First-principles data

Calculations on the (20-1) face of Ca1 O6 V2 [No. 12] with r²SCAN yield an E_ads(H2O) of -0.98 eV. Calculations on the (-121) face of O8 Sn1 Zr3 [No. 2] with r²SCAN (remark: with the H2O split) yield an E_ads(H2O) of -1.62 eV.